Q: What does r2SCAN give for ZnCdGa<sub>4</sub>O<sub>8</sub> [C2/m, No. 12]?
A: The CBM effective mass is 0.23 m_0.